DFT results

Formula, System, Functional, Remark, Median energy of its other sites above the most stable [eV]
one additional F atom incorporated in an amorphous Ru50Ta50 matrix, mean over cells, r²SCAN on a learned potential's geometries, "a learned potential made the glass; too high, as those sites weren't relaxed in DFT", 1.75
one additional O atom incorporated in an amorphous W2N matrix, mean over cells, r²SCAN on a learned potential's geometries, "a learned potential made the glass; too high, as those sites weren't relaxed in DFT", 2.06
one additional O atom incorporated in an amorphous Ta4N5 matrix, mean over cells, r²SCAN on a learned potential's geometries, "a learned potential made the glass; too high, as those sites weren't relaxed in DFT", 3.36
one additional O atom incorporated in an amorphous TiSi matrix, mean over cells, r²SCAN on a learned potential's geometries, "a learned potential made the glass; too high, as those sites weren't relaxed in DFT", 1.64
one additional Cl atom incorporated in an amorphous Ta2N matrix, mean over cells, r²SCAN on a learned potential's geometries, "a learned potential made the glass; too high, as those sites weren't relaxed in DFT", 3.82
an extra F atom in amorphous Ta2N, mean over cells, r²SCAN on a learned potential's geometries, "a learned potential made the glass; too high, as those sites weren't relaxed in DFT", 2.68
one additional O atom incorporated in an amorphous MoN matrix, mean over cells, r²SCAN on a learned potential's geometries, "a learned potential made the glass; too high, as those sites weren't relaxed in DFT", 3.46